Simulation summary

Calculations on Tl3Ce2CrSe6 [C2/m] with r2SCAN+rVV10 yield a mean Bader charge on thallium atoms of 0.54 e, a mean Bader charge on cerium atoms of 1.79 e, a mean Bader charge on chromium atoms of 1.28 e and a mean Bader charge on selenium atoms of -1.08 e.
With DFT-r2SCAN, we obtain for orthorhombic PbZrS3 [Pnma, no. 62] a mean Bader charge on lead atoms of 1.09 e, a mean Bader charge on zirconium atoms of 2.21 e and a mean Bader charge on sulfur atoms of -1.10 e.
Calculations on rhombohedral Cs2RbAg3P2 [R-3m, no. 166] with r2SCAN+rVV10 yield a mean Bader charge on cesium atoms of 0.70 e, a mean Bader charge on rubidium atoms of 0.80 e, a mean Bader charge on silver atoms of -0.10 e and a mean Bader charge on phosphorus atoms of -0.96 e.
With DFT-r2SCAN, we obtain for tetragonal Ba2NiPd3Sn4 [P-4m2, no. 115] a mean Bader charge on barium atoms of 1.28 e, a mean Bader charge on nickel atoms of -0.39 e, a mean Bader charge on palladium atoms of -0.85 e and a mean Bader charge on tin atoms of 0.10 e.
Calculations on Sc2MnRh5B2 [P4/mbm] with DFT-r2SCAN yield a mean Bader charge on scandium atoms of 1.65 e, a mean Bader charge on manganese atoms of 0.71 e, a mean Bader charge on rhodium atoms of -0.76 e and a mean Bader charge on boron atoms of -0.10 e.
With DFT-r2SCAN, we obtain for tetragonal Sr2ZrIrO6 [I4/m, no. 87] a mean Bader charge on strontium atoms of 1.63 e, a mean Bader charge on zirconium atoms of 2.58 e, a mean Bader charge on iridium atoms of 1.81 e and a mean Bader charge on oxygen atoms of -1.28 e.
Calculations on orthorhombic Na3LiP2O7 [C2221, no. 20] with DFT-r2SCAN yield a mean Bader charge on sodium atoms of 0.89 e, a mean Bader charge on lithium atoms of 0.90 e, a mean Bader charge on phosphorus atoms of 3.86 e and a mean Bader charge on oxygen atoms of -1.61 e.
With r2SCAN+rVV10, we obtain for C12H12CuN2O6S [C2/c] a mean Bader charge on nitrogen atoms of -1.32 e, a mean Bader charge on hydrogen atoms of 0.29 e, a mean Bader charge on copper atoms of 1.24 e, a mean Bader charge on carbon atoms of 0.17 e, a mean Bader charge on oxygen atoms of -1.36 e and a mean Bader charge on sulfur atoms of 4.04 e.
With DFT-r2SCAN, we obtain for trigonal SrIrTeO6 [P-31c, no. 163] a mean Bader charge on strontium atoms of 1.72 e, a mean Bader charge on iridium atoms of 1.82 e, a mean Bader charge on tellurium atoms of 3.29 e and a mean Bader charge on oxygen atoms of -1.14 e.
With DFT-r2SCAN, we obtain for rhombohedral BaIrAl2 [R3m, no. 160] a mean Bader charge on barium atoms of 1.19 e, a mean Bader charge on iridium atoms of -4.16 e and a mean Bader charge on aluminum atoms of 1.48 e.
Calculations on rhombohedral Li2CaP2O7 [R32, no. 155] with DFT-r2SCAN yield a mean Bader charge on lithium atoms of 0.91 e, a mean Bader charge on calcium atoms of 1.69 e, a mean Bader charge on phosphorus atoms of 3.89 e and a mean Bader charge on oxygen atoms of -1.61 e.
With DFT-r2SCAN, we obtain for cubic ordered Zn4As2.5P0.5 [F-43m, no. 216] a mean Bader charge on zinc atoms of 0.61 e, a mean Bader charge on arsenic atoms of -0.80 e and a mean Bader charge on phosphorus atoms of -0.83 e.
With DFT-r2SCAN, we obtain for tetragonal Y2Ni4GeP3 [P-4m2, no. 115] a mean Bader charge on yttrium atoms of 1.76 e, a mean Bader charge on nickel atoms of -0.22 e, a mean Bader charge on germanium atoms of -0.04 e and a mean Bader charge on phosphorus atoms of -0.87 e.
Calculations on orthorhombic YIrB4 [Pbam, no. 55] with DFT-r2SCAN yield a mean Bader charge on yttrium atoms of 1.82 e, a mean Bader charge on iridium atoms of -0.39 e and a mean Bader charge on boron atoms of -0.36 e.
With DFT-r2SCAN, we obtain for hexagonal NiNb4S8 [P63/mmc, no. 194] a mean Bader charge on nickel atoms of 0.81 e, a mean Bader charge on niobium atoms of 1.63 e and a mean Bader charge on sulfur atoms of -0.91 e.
Calculations on monoclinic gadolinium sesquichloride [C2/m, no. 12] with r2SCAN+rVV10 yield a mean Bader charge on gadolinium atoms of 1.16 e and a mean Bader charge on chlorine atoms of -0.77 e.
With DFT-r2SCAN, we obtain for orthorhombic Fe3PtAl4 [Pmmm, no. 47] a mean Bader charge on iron atoms of -1.19 e, a mean Bader charge on platinum atoms of -3.01 e and a mean Bader charge on aluminum atoms of 1.64 e.
Calculations on Na3Ga(SO4)3 [R-3] with DFT-r2SCAN yield a mean Bader charge on sodium atoms of 0.91 e, a mean Bader charge on gallium atoms of 2.14 e, a mean Bader charge on sulfur atoms of 4.09 e and a mean Bader charge on oxygen atoms of -1.43 e.
Calculations on Ti4GaC3 MAX phase with DFT-r2SCAN yield a mean Bader charge on titanium atoms of 1.66 e, a mean Bader charge on gallium atoms of -0.94 e and a mean Bader charge on carbon atoms of -1.90 e.
Calculations on hexagonal Ti3V2Ga3 [P63/mcm, no. 193] with DFT-r2SCAN yield a mean Bader charge on titanium atoms of 1.08 e, a mean Bader charge on vanadium atoms of 0.64 e and a mean Bader charge on gallium atoms of -1.51 e.
Calculations on hexagonal Mg2Cu3Al [P63/mmc, no. 194] with DFT-r2SCAN yield a mean Bader charge on magnesium atoms of 1.57 e, a mean Bader charge on copper atoms of -1.29 e and a mean Bader charge on aluminum atoms of 0.74 e.
With DFT-r2SCAN, we obtain for LaNbRu [P4/nmm] a mean Bader charge on lanthanum atoms of 1.12 e, a mean Bader charge on niobium atoms of 0.79 e and a mean Bader charge on ruthenium atoms of -1.91 e.
Calculations on rhombohedral SrNiZnGa [R3m, no. 160] with DFT-r2SCAN yield a mean Bader charge on strontium atoms of 1.33 e, a mean Bader charge on nickel atoms of -0.72 e, a mean Bader charge on zinc atoms of -0.31 e and a mean Bader charge on gallium atoms of -0.30 e.
Calculations on In12Sn6Bi [R-3m] with DFT-r2SCAN yield a mean Bader charge on indium atoms of 0.12 e, a mean Bader charge on tin atoms of -0.17 e and a mean Bader charge on bismuth atoms of -0.38 e.